Formula & Method & Remark & Nearest-neighbour distance to Ta at the saddle point for the most facile hop [Å] & Adatom height at the transition state of the easiest hop, relative to the clean surface's outermost atom [Å] & q$_{Bader}$(TS), lowest-barrier hop [e] & Adatom local spin magnetic moment, magnitude, by Hirshfeld analysis at the saddle of the minimum-barrier hop [μ_B] \\
\hline
lone Rh ad-atom on Ta(100) & r2SCAN+rVV10 & the program warned about an electronic state & 2.35 & 1.01 & -1.15 & 0.25 \\